C9H10N4S2 (P-1) by r2SCAN+rVV10 shifted to the HSE06 gap -> optical absorption edge at 1 μm⁻¹ (direct transitions only) 4.28 eV, calculated optical absorption onset relative to E_g 0.07 eV, optical absorption edge at 10 μm⁻¹ (direct transitions only) 4.48 eV, optical absorption coefficient for vertical transitions at a wavelength of 589 nm 0.00 per μm, theoretical maximum power conversion efficiency of a 0.5 μm thick solar cell from direct absorption 0.0 %
MnFe2(PO4)2·2H2O (P-1) by r2SCAN+U shifted to the HSE06 gap -> optical absorption edge at 1 μm⁻¹ (direct transitions only) 4.74 eV, calculated optical absorption onset relative to E_g 0.70 eV, optical absorption edge at 10 μm⁻¹ (direct transitions only) 6.46 eV, optical absorption coefficient for vertical transitions at a wavelength of 589 nm 0.00 per μm, theoretical maximum power conversion efficiency of a 0.5 μm thick solar cell from direct absorption 0.0 %
Sr2OIF (Cmme) by r2SCAN+rVV10 shifted to the HSE06 gap -> optical absorption edge at 1 μm⁻¹ (direct transitions only) 4.42 eV, calculated optical absorption onset relative to E_g 0.16 eV, optical absorption edge at 10 μm⁻¹ (direct transitions only) 5.70 eV, optical absorption coefficient for vertical transitions at a wavelength of 589 nm 0.00 per μm, theoretical maximum power conversion efficiency of a 0.5 μm thick solar cell from direct absorption 0.0 %
FrCu2ICl2 (P21/m) by r2SCAN+rVV10 shifted to the HSE06 gap -> optical absorption edge at 1 μm⁻¹ (direct transitions only) 3.81 eV, calculated optical absorption onset relative to E_g 0.38 eV, optical absorption edge at 10 μm⁻¹ (direct transitions only) 4.64 eV, optical absorption coefficient for vertical transitions at a wavelength of 589 nm 0.00 per μm, theoretical maximum power conversion efficiency of a 0.5 μm thick solar cell from direct absorption 0.7 %
La2ONBr (C2/m) by r2SCAN shifted to the HSE06 gap -> optical absorption edge at 1 μm⁻¹ (direct transitions only) 3.36 eV, calculated optical absorption onset relative to E_g 0.29 eV, optical absorption edge at 10 μm⁻¹ (direct transitions only) 4.18 eV, optical absorption coefficient for vertical transitions at a wavelength of 589 nm 0.00 per μm, theoretical maximum power conversion efficiency of a 0.5 μm thick solar cell from direct absorption 1.4 %
lawsonite (CaAl2Si2O7(OH)2·H2O) (Pnma) by r2SCAN shifted to the HSE06 gap -> optical absorption edge at 1 μm⁻¹ (direct transitions only) 7.54 eV, calculated optical absorption onset relative to E_g 0.43 eV, optical absorption edge at 10 μm⁻¹ (direct transitions only) 8.60 eV, optical absorption coefficient for vertical transitions at a wavelength of 589 nm 0.00 per μm, theoretical maximum power conversion efficiency of a 0.5 μm thick solar cell from direct absorption 0.0 %
AgGaI4 (I-4) by r2SCAN+rVV10 shifted to the HSE06 gap -> optical absorption edge at 1 μm⁻¹ (direct transitions only) 3.36 eV, calculated optical absorption onset relative to E_g 0.04 eV, optical absorption edge at 10 μm⁻¹ (direct transitions only) 3.59 eV, optical absorption coefficient for vertical transitions at a wavelength of 589 nm 0.00 per μm, theoretical maximum power conversion efficiency of a 0.5 μm thick solar cell from direct absorption 1.9 %
Li2BaGeSeS3 (Cm) by r2SCAN shifted to the HSE06 gap -> optical absorption edge at 1 μm⁻¹ (direct transitions only) 4.00 eV, calculated optical absorption onset relative to E_g 1.05 eV, optical absorption edge at 10 μm⁻¹ (direct transitions only) 4.38 eV, optical absorption coefficient for vertical transitions at a wavelength of 589 nm 0.00 per μm, theoretical maximum power conversion efficiency of a 0.5 μm thick solar cell from direct absorption 0.4 %
RbKAs2O6 (C2/c) by r2SCAN shifted to the HSE06 gap -> optical absorption edge at 1 μm⁻¹ (direct transitions only) 5.64 eV, calculated optical absorption onset relative to E_g 0.34 eV, optical absorption edge at 10 μm⁻¹ (direct transitions only) 6.29 eV, optical absorption coefficient for vertical transitions at a wavelength of 589 nm 0.00 per μm, theoretical maximum power conversion efficiency of a 0.5 μm thick solar cell from direct absorption 0.0 %
Mn2I3Br (P3m1) by r2SCAN+U+rVV10 shifted to the HSE06 gap -> optical absorption edge at 1 μm⁻¹ (direct transitions only) 3.99 eV, calculated optical absorption onset relative to E_g 0.86 eV, optical absorption edge at 10 μm⁻¹ (direct transitions only) 4.42 eV, optical absorption coefficient for vertical transitions at a wavelength of 589 nm 0.00 per μm, theoretical maximum power conversion efficiency of a 0.5 μm thick solar cell from direct absorption 0.1 %
LiB5O7(OH)2 (P21/c) by r2SCAN shifted to the HSE06 gap -> optical absorption edge at 1 μm⁻¹ (direct transitions only) 8.50 eV, calculated optical absorption onset relative to E_g 0.53 eV, optical absorption edge at 10 μm⁻¹ (direct transitions only) 9.02 eV, optical absorption coefficient for vertical transitions at a wavelength of 589 nm 0.00 per μm, theoretical maximum power conversion efficiency of a 0.5 μm thick solar cell from direct absorption 0.0 %
Rb3NpO4(OH)2·H2O (P21/c) by r2SCAN shifted to the HSE06 gap -> optical absorption edge at 1 μm⁻¹ (direct transitions only) 4.57 eV, calculated optical absorption onset relative to E_g 0.89 eV, optical absorption edge at 10 μm⁻¹ (direct transitions only) 4.86 eV, optical absorption coefficient for vertical transitions at a wavelength of 589 nm 0.00 per μm, theoretical maximum power conversion efficiency of a 0.5 μm thick solar cell from direct absorption 0.0 %
YBi2MnO6 (P1) by r2SCAN+U shifted to the HSE06 gap -> optical absorption edge at 1 μm⁻¹ (direct transitions only) 3.44 eV, calculated optical absorption onset relative to E_g 0.33 eV, optical absorption edge at 10 μm⁻¹ (direct transitions only) 4.51 eV, optical absorption coefficient for vertical transitions at a wavelength of 589 nm 0.00 per μm, theoretical maximum power conversion efficiency of a 0.5 μm thick solar cell from direct absorption 1.5 %
PbCu2(SeO3)2Br2 (Cmcm) by r2SCAN shifted to the HSE06 gap -> optical absorption edge at 1 μm⁻¹ (direct transitions only) 3.11 eV, calculated optical absorption onset relative to E_g 0.35 eV, optical absorption edge at 10 μm⁻¹ (direct transitions only) 3.43 eV, optical absorption coefficient for vertical transitions at a wavelength of 589 nm 0.00 per μm, theoretical maximum power conversion efficiency of a 0.5 μm thick solar cell from direct absorption 3.3 %
Bi14O20(SO4) (Cm) by r2SCAN shifted to the HSE06 gap + spin-orbit coupling -> optical absorption edge at 1 μm⁻¹ (direct transitions only) 3.69 eV, calculated optical absorption onset relative to E_g 0.12 eV, optical absorption edge at 10 μm⁻¹ (direct transitions only) 3.95 eV, optical absorption coefficient for vertical transitions at a wavelength of 589 nm 0.00 per μm, theoretical maximum power conversion efficiency of a 0.5 μm thick solar cell from direct absorption 0.6 %
KBiHgBr6 (P312) by r2SCAN+rVV10 shifted to the HSE06 gap -> optical absorption edge at 1 μm⁻¹ (direct transitions only) 3.82 eV, calculated optical absorption onset relative to E_g 0.49 eV, optical absorption edge at 10 μm⁻¹ (direct transitions only) 4.41 eV, optical absorption coefficient for vertical transitions at a wavelength of 589 nm 0.00 per μm, theoretical maximum power conversion efficiency of a 0.5 μm thick solar cell from direct absorption 0.3 %